Computed values

With r²SCAN, we obtain for a neutral H interstitial in TaNb2C3 (space group P2/m) (24-atom cell) a density of electronic states g(E) within roughly 0.4 eV on either side of the Fermi level of 0.293 states/eV per atom.